DFT results

L12 Au3Cu (-4.5% [111] uniaxial strain, lateral dimensions fixed) was studied in PET-OMAD-S (machine-learned potential), where its energy relative to the unstrained structure equals 25.03 meV per atom and its uniaxial stress (tension positive) equals -12.51 GPa. Within PET-MAD-S 1.6 (machine-learned potential), ScAl3N4 (scandium aluminum nitride) (R3m) (biaxially strained by +1.5% in the (0001) plane, cell otherwise fixed) is found to have an energy relative to the unstrained structure of 6.985 meV per atom and a half-trace of the in-plane stress tensor (compression negative) of 6.378 GPa. Within PBEsol, wurtzite CdSe (P63mc) (+0.5% biaxial strain in the (10-10) plane) is found to have an energy relative to the unstrained structure of 0.180 meV per atom and a half-trace of the in-plane stress tensor (compression negative) of 0.346 GPa. Within MACE-MPA-0 (machine-learned potential), Cs2MoO2S2 (C2/c) (biaxially strained by -3.6% in the (001) plane, cell otherwise fixed) is found to have an energy relative to the unstrained structure of 9.449 meV per atom and a half-trace of the in-plane stress tensor (compression negative) of -1.502 GPa. Within EDIP (force field), 4H-SiC (-3.6% biaxial strain parallel to (0001)) is found to have an energy relative to the unstrained structure of 45.11 meV per atom and a half-trace of the in-plane stress tensor (compression negative) of -20.24 GPa. CsLiSnBr4Cl2 (C2) (-3% biaxial strain parallel to (001)) was studied in PBEsol, where its energy relative to the unstrained structure equals 4.638 meV per atom and its half-trace of the in-plane stress tensor (compression negative) equals -0.748 GPa. Within r²SCAN+rVV10, ScAlN2 (scandium aluminum nitride) (I4_1/amd) (-4.5% biaxial strain parallel to (110)) is found to have an energy relative to the unstrained structure of 79.99 meV per atom and a half-trace of the in-plane stress tensor (compression negative) of -30.21 GPa. GaAl2N3 (gallium aluminum nitride) (Imm2) (+2% biaxial strain parallel to (001)) was studied in PET-MAD-S 1.6+D3(BJ) (machine-learned potential), where its energy relative to the unstrained structure equals 7.358 meV per atom and its half-trace of the in-plane stress tensor (compression negative) equals 5.395 GPa. Within PET-OMat-S+D3(BJ) (machine-learned potential), ZnGeO3 (Amm2) (+2.4% [010] uniaxial strain, lateral dimensions fixed) is found to have an energy relative to the unstrained structure of 6.001 meV per atom and a uniaxial stress (tension positive) of 5.440 GPa. InGa6As5Sb2 (Imm2) (+2% biaxial strain parallel to (001)) was studied in PET-OMAD-S (machine-learned potential), where its energy relative to the unstrained structure equals 4.787 meV per atom and its half-trace of the in-plane stress tensor (compression negative) equals 1.501 GPa. Within PBEsol, CdZnGeSe4 (I-4) (-2.4% uniaxial strain along [100]) is found to have an energy relative to the unstrained structure of 1.257 meV per atom and a uniaxial stress (tension positive) of -0.647 GPa. Within CHGNet 0.3.0 (machine-learned potential), hcp Mg (-3.6% [11-20] uniaxial strain) is found to have an energy relative to the unstrained structure of 2.633 meV per atom and a uniaxial stress (tension positive) of -1.040 GPa.